Simulation summary

rev-vdW-DF2 gives self-adsorbed atomic Ru on Ru(10-11) (slab cell with a surface area of 0.93 nm²) (remark: not checked against measurements) a ΔE$_{f}$ per adsorbate at 1.1 nm^-2 vs. Ru(s), mean of 0.82 eV and a ΔE$_{f}$ per adsorbate at 15.1 nm^-2 vs. Ru(s), mean of -0.02 eV.
r2SCAN+rVV10//rev-vdW-DF2 predicts that self-adsorbed atomic Ir on Ir(111) (slab cell with a surface area of 1.03 nm²) (remark: not checked against measurements; lies above a mixture of thinner and denser layers in rev-vdW-DF2) has a ΔE$_{f}$ per adsorbate at 3.9 nm^-2 vs. Ir(s), mean of 1.20 eV, a ΔE$_{f}$ per adsorbate at 5.8 nm^-2 vs. Ir(s), mean of 0.99 eV, a ΔE$_{f}$ per adsorbate at 7.8 nm^-2 vs. Ir(s), mean of 0.71 eV, a ΔE$_{f}$ per adsorbate at 9.7 nm^-2 vs. Ir(s), mean of 0.57 eV, a ΔE$_{f}$ per adsorbate at 11.6 nm^-2 vs. Ir(s), mean of 0.37 eV and a ΔE$_{f}$ per adsorbate at 13.6 nm^-2 vs. Ir(s), mean of 0.21 eV.
r2SCAN+rVV10//rev-vdW-DF2 predicts that an adlayer of MoCp on Mo(111) (1.55 nm² cell) (remark: not checked against measurements) has an E$_{form}$ per adsorbate (mean, 0.6 nm⁻², reference states Mo(s), CH$_{4}$(g), H$_{2}$(g)) of 3.83 eV, an E$_{form}$ per adsorbate (mean, 1.3 nm⁻², reference states Mo(s), CH$_{4}$(g), H$_{2}$(g)) of 3.86 eV, an E$_{form}$ per adsorbate (mean, 1.9 nm⁻², reference states Mo(s), CH$_{4}$(g), H$_{2}$(g)) of 3.97 eV, an E$_{form}$ per adsorbate (mean, 2.6 nm⁻², reference states Mo(s), CH$_{4}$(g), H$_{2}$(g)) of 4.04 eV, an E$_{form}$ per adsorbate (mean, 3.2 nm⁻², reference states Mo(s), CH$_{4}$(g), H$_{2}$(g)) of 4.35 eV and an E$_{form}$ per adsorbate (mean, 3.9 nm⁻², reference states Mo(s), CH$_{4}$(g), H$_{2}$(g)) of 4.68 eV.
optB88-vdW//rev-vdW-DF2 predicts that an adsorbate layer of NH$_{2}$ on Mo$_{5}$Si$_{3}$(110) with Si termination (slab cell with a surface area of 1.01 nm²) (remark: not checked against measurements) has an E$_{form}$ per adsorbate (mean, 1.0 nm⁻², reference states NH$_{3}$(g), H$_{2}$(g)) of -1.27 eV, an E$_{form}$ per adsorbate (mean, 4.0 nm⁻², reference states NH$_{3}$(g), H$_{2}$(g)) of -1.03 eV, an E$_{form}$ per adsorbate (mean, 6.0 nm⁻², reference states NH$_{3}$(g), H$_{2}$(g)) of -0.86 eV, an E$_{form}$ per adsorbate (mean, 8.0 nm⁻², reference states NH$_{3}$(g), H$_{2}$(g)) of -0.67 eV and an E$_{form}$ per adsorbate (mean, 14.9 nm⁻², reference states NH$_{3}$(g), H$_{2}$(g)) of -0.06 eV.
r2SCAN+rVV10//rev-vdW-DF2 gives Cp/W(110) (slab cell with a surface area of 1.14 nm²) (remark: not checked against measurements; a forced packing, past saturation) an E$_{form}$ per adsorbate (mean, 4.4 nm⁻², reference states CH$_{4}$(g), H$_{2}$(g)) of 5.21 eV.
r2SCAN+rVV10//rev-vdW-DF2 gives atomic O adlayer on Si-terminated Mo$_{3}$Si(110) (slab cell with a surface area of 1.35 nm²) (remark: not checked against measurements; the surface itself rearranges) an E$_{f}$ per adsorbate at 11.8 nm⁻² (average, referenced to O$_{2}$(g)) of -3.37 eV, an E$_{f}$ per adsorbate at 14.8 nm⁻² (average, referenced to O$_{2}$(g)) of -3.31 eV, an E$_{f}$ per adsorbate at 16.3 nm⁻² (average, referenced to O$_{2}$(g)) of -3.25 eV and an E$_{f}$ per adsorbate at 20.7 nm⁻² (average, referenced to O$_{2}$(g)) of -3.02 eV.
rev-vdW-DF2 gives an adlayer of Cp on Si-terminated C49-TiSi2(021) (axes a < c < b) (slab cell with a surface area of 1.9 nm²) (remark: not checked against measurements) an E$_{form}$ per adsorbate (mean, 3.7 nm⁻², reference states CH$_{4}$(g), H$_{2}$(g)) of 5.53 eV, an E$_{form}$ per adsorbate (mean, 4.2 nm⁻², reference states CH$_{4}$(g), H$_{2}$(g)) of 5.61 eV, an E$_{form}$ per adsorbate (mean, 4.7 nm⁻², reference states CH$_{4}$(g), H$_{2}$(g)) of 5.80 eV and an E$_{form}$ per adsorbate (mean, 5.3 nm⁻², reference states CH$_{4}$(g), H$_{2}$(g)) of 5.95 eV.
rev-vdW-DF2 gives an adlayer of TaCp on Si-terminated TaSi2(10-12) (slab cell with a surface area of 2.04 nm²) (remark: not checked against measurements; a forced packing, past saturation) an E$_{form}$ per adsorbate (mean, 3.9 nm⁻², reference states Ta(s), CH$_{4}$(g), H$_{2}$(g)) of 4.51 eV.
rev-vdW-DF2 predicts that atomic P adlayer on Si-terminated tetragonal MoSi$_{2}$(112) (slab cell with a surface area of 1.24 nm²) (remark: not checked against measurements; the surface itself rearranges; lies above a mixture of thinner and denser layers in rev-vdW-DF2; may be far too high, as forms that rebuild the surface were set aside) has an E$_{form}$ per adsorbate (mean, 12.1 nm⁻², reference states PH$_{3}$(g), H$_{2}$(g)) of -0.43 eV.
RPBE//rev-vdW-DF2 predicts that Cp/Rh(211) (slab cell with a surface area of 1.78 nm²) (remark: not checked against measurements) has an E$_{form}$ per adsorbate (mean, 3.9 nm⁻², reference states CH$_{4}$(g), H$_{2}$(g)) of 6.42 eV and an E$_{form}$ per adsorbate (mean, 4.5 nm⁻², reference states CH$_{4}$(g), H$_{2}$(g)) of 6.76 eV.
r2SCAN+rVV10//rev-vdW-DF2 predicts that an adlayer of CHC on Ni-terminated δ-Ni2Si(100) (axes b < a < c) (1.05 nm² cell) (remark: not checked against measurements) has an E$_{form}$ per adsorbate (mean, 1.0 nm⁻², reference states CH$_{4}$(g), H$_{2}$(g)) of 3.48 eV, an E$_{form}$ per adsorbate (mean, 1.9 nm⁻², reference states CH$_{4}$(g), H$_{2}$(g)) of 3.45 eV, an E$_{form}$ per adsorbate (mean, 2.9 nm⁻², reference states CH$_{4}$(g), H$_{2}$(g)) of 3.47 eV, an E$_{form}$ per adsorbate (mean, 3.8 nm⁻², reference states CH$_{4}$(g), H$_{2}$(g)) of 3.48 eV, an E$_{form}$ per adsorbate (mean, 4.8 nm⁻², reference states CH$_{4}$(g), H$_{2}$(g)) of 3.59 eV and an E$_{form}$ per adsorbate (mean, 5.7 nm⁻², reference states CH$_{4}$(g), H$_{2}$(g)) of 3.65 eV.
optB88-vdW//rev-vdW-DF2 predicts that CHC/RuAl(110), Al/Ru-terminated surface (slab cell with a surface area of 1.01 nm²) (remark: not checked against measurements) has an E$_{form}$ per adsorbate (mean, 6.9 nm⁻², reference states CH$_{4}$(g), H$_{2}$(g)) of 2.66 eV and an E$_{form}$ per adsorbate (mean, 7.9 nm⁻², reference states CH$_{4}$(g), H$_{2}$(g)) of 2.80 eV.
rev-vdW-DF2 gives an adlayer of Me-amd on Co/Si-terminated CoSi(100) (1.17 nm² cell, Me-amd: N,N'-dimethylacetamidinate) (remark: not checked against measurements; at best metastable in rev-vdW-DF2; a forced packing, past saturation) an E$_{f}$/adsorbate (mean) at 5.1 per nm², gas references CH$_{4}$, NH$_{3}$ and H$_{2}$ of 4.60 eV.
r2SCAN+rVV10//rev-vdW-DF2 gives an adlayer of atomic O on Cu(111) (0.9 nm² cell) (remark: the surface itself rearranges; may be too high, as it was run without spin; may be far too high, as forms that rebuild the surface were set aside) an E$_{f}$ per adsorbate at 12.2 nm⁻² (average, referenced to O$_{2}$(g)) of -1.21 eV.
r2SCAN+rVV10//rev-vdW-DF2 predicts that an adlayer of CH3CH(CH2)CH3 on Al/Ir-terminated IrAl(110) (1.02 nm² cell) (remark: not checked against measurements; the surface itself rearranges; a forced packing, past saturation) has an E$_{form}$ per adsorbate (mean, 6.8 nm⁻², reference states CH$_{4}$(g), H$_{2}$(g)) of 3.75 eV.
optB88-vdW//rev-vdW-DF2 predicts that N adlayer on the mixed Al/Ni-terminated NiAl(110) surface (slab cell with a surface area of 0.94 nm²) (remark: not checked against measurements) has an E$_{f}$ per adsorbate at 1.1 nm⁻² (average, referenced to N$_{2}$(g)) of -0.45 eV.
rev-vdW-DF2 gives a layer of atomic chlorine adsorbed on silicon-terminated HfSi(210) (cell axes ordered b < c < a) (slab cell with a surface area of 1.07 nm²) (remark: not checked against measurements; the surface itself rearranges) an E$_{f}$ per adsorbate at 9.4 nm⁻² (average, referenced to Cl$_{2}$(g)) of -2.03 eV.
optB88-vdW//rev-vdW-DF2 gives an adsorbate layer of CHC on CoSi$_{2}$(111) with Si termination (slab cell with a surface area of 1.12 nm²) (remark: not checked against measurements; the surface itself rearranges; at best metastable in rev-vdW-DF2; may be far too high, as forms that rebuild the surface were set aside) an E$_{form}$ per adsorbate (mean, 13.5 nm⁻², reference states CH$_{4}$(g), H$_{2}$(g)) of 3.82 eV.
RPBE//rev-vdW-DF2 gives CH$_{3}$O on Co(0001) (slab cell with a surface area of 0.85 nm²) (remark: not checked against measurements) an E$_{f}$/adsorbate (mean) at 1.2 per nm², gas references CH$_{4}$, H$_{2}$O and H$_{2}$ of 1.16 eV, an E$_{f}$/adsorbate (mean) at 2.4 per nm², gas references CH$_{4}$, H$_{2}$O and H$_{2}$ of 1.24 eV, an E$_{f}$/adsorbate (mean) at 3.5 per nm², gas references CH$_{4}$, H$_{2}$O and H$_{2}$ of 1.27 eV, an E$_{f}$/adsorbate (mean) at 4.7 per nm², gas references CH$_{4}$, H$_{2}$O and H$_{2}$ of 1.33 eV, an E$_{f}$/adsorbate (mean) at 5.9 per nm², gas references CH$_{4}$, H$_{2}$O and H$_{2}$ of 1.40 eV and an E$_{f}$/adsorbate (mean) at 7.1 per nm², gas references CH$_{4}$, H$_{2}$O and H$_{2}$ of 1.47 eV.
RPBE//rev-vdW-DF2 gives adsorbed SiF on the Ru/Si-terminated (110) surface of CsCl-type RuSi (slab cell with a surface area of 0.97 nm²) (remark: not checked against measurements; the surface itself rearranges) an E$_{f}$/adsorbate (mean) at 9.3 per nm², gas references HF, SiH$_{4}$ and H$_{2}$ of -1.06 eV, an E$_{f}$/adsorbate (mean) at 10.3 per nm², gas references HF, SiH$_{4}$ and H$_{2}$ of -1.02 eV and an E$_{f}$/adsorbate (mean) at 12.3 per nm², gas references HF, SiH$_{4}$ and H$_{2}$ of -0.77 eV.
rev-vdW-DF2 gives the Sc/Si-terminated ScSi(010) surface with a layer of adsorbed OH (lattice parameters c < a < b) (slab cell with a surface area of 1.16 nm²) (remark: not checked against measurements; the surface itself rearranges; may be far too high, as forms that rebuild the surface were set aside) an E$_{form}$ per adsorbate (mean, 14.6 nm⁻², reference states H$_{2}$O(g), H$_{2}$(g)) of -1.38 eV and an E$_{form}$ per adsorbate (mean, 15.5 nm⁻², reference states H$_{2}$O(g), H$_{2}$(g)) of -1.29 eV.
r2SCAN+rVV10//rev-vdW-DF2 gives a C2H5C5H4 overlayer on Al–Co-terminated CoAl(110) (slab cell with a surface area of 1.6 nm²) (remark: not checked against measurements; lies above a mixture of thinner and denser layers in rev-vdW-DF2; the slab's lower magnetic state isn't used) an E$_{form}$ per adsorbate (mean, 3.1 nm⁻², reference states CH$_{4}$(g), H$_{2}$(g)) of 6.71 eV.
r2SCAN+rVV10//rev-vdW-DF2 gives an adsorbate layer of CH$_{3}$CH(CH$_{3}$)O on Al$_{3}$Ti(110) with Al termination (slab cell with a surface area of 1.4 nm²) (remark: not checked against measurements; the surface itself rearranges) an E$_{f}$/adsorbate (mean) at 5.7 per nm², gas references CH$_{4}$, H$_{2}$O and H$_{2}$ of 1.24 eV.
optB88-vdW//rev-vdW-DF2 gives Si adlayer on the Pt(111) surface (slab cell with a surface area of 1.29 nm²) (remark: the surface itself rearranges) an E$_{form}$ per adsorbate (mean, 11.7 nm⁻², reference states SiH$_{4}$(g), H$_{2}$(g)) of -0.89 eV and an E$_{form}$ per adsorbate (mean, 14.8 nm⁻², reference states SiH$_{4}$(g), H$_{2}$(g)) of -0.72 eV.